Calculated properties

Pd4Ag5 in C2/m, Cu substituting for Pd (next to 8 Ag and 4 Pd), 1 in 16 by hybrid DFT (HSE06) => density of states within about 0.4 eV of the Fermi energy 0.226 states/eV per atom